Formula, Space group, Method, Volumetric mass density [g/cm^3], Formation energy ΔEcp relative to the most competing phases [meV atom⁻¹], Energy of cohesion [eV/atom], DOS at the Fermi level [per eV per atom]
Sr2HfZn, "P4/nmm, tetragonal", r²SCAN, 4.81, 12, 2.97, 0.49